Formula	Space group	Case	Method	Mean outward shift of the defect site's first shell of neighbours [Å]	Largest shift of a host atom [Å]
trigonal Zr$_3$Co$_2$Cu$_3$	#157	neutral Zr vacancy defect, 24-atom cell	r²SCAN	-0.016	0.309
cubic MgScPdNi	#216	neutral Mg vacancy defect, 32-atom cell	r²SCAN	0.014	0.056
WMo2AlN4	P3m1	neutral Mo vacancy (site 1 of 2), 32-atom cell	r²SCAN	0.068	0.437
tetragonal La$_3$In$_4$Ge	#140	neutral In vacancy defect, 32-atom cell	r²SCAN	-0.008	0.212
Au4In3Sn2Sb	P3m1	neutral Au-on-In antisite (site 1 of 3), 30-atom cell	r²SCAN	0.040	0.245
rhombohedral Sb$_3$Se$_4$	#166	neutral Sb vacancy defect (site 1 of 2), 49-atom cell	r2SCAN+D3(BJ)	0.048	0.159
Hf2TiPt9	P4/mmm	neutral Hf vacancy, 48-atom cell	r²SCAN	-0.018	0.092
In2B2As3Sb	Cm	neutral In vacancy (next to 2 As and 2 Sb), 48-atom cell	r²SCAN	-0.341	0.469
orthorhombic Mg$_3$Ga$_{13}$	#38	neutral Mg vacancy defect (next to 10 Ga and 2 Mg), 32-atom cell	r²SCAN	-0.139	0.657
Rb2AsP2	Fmmm	neutral As-on-P antisite, 50-atom cell	r²SCAN	0.073	0.081
rhombohedral Tl$_3$TaS$_3$Se	#160	neutral S vacancy defect, 32-atom cell	r²SCAN	0.307	0.748
Sr2Pd4Ga3Al	P-4m2	neutral Pd-on-Ga antisite (4-fold site), 40-atom cell	r²SCAN	0.121	0.122
Ca2Pt3CuAl4	P-4m2	neutral Ca-on-Pt antisite (5-fold site), 30-atom cell	r²SCAN	0.386	0.490
Mg2ScCu9	C2/m	neutral Mg vacancy, 36-atom cell	r²SCAN	-0.013	0.160
TiNb2N3	P-6m2	neutral Ti vacancy, 48-atom cell	r²SCAN	0.075	0.090
tetragonal Pd$_6$AgBi	#123	neutral Bi vacancy defect, 32-atom cell	r²SCAN	-0.067	0.070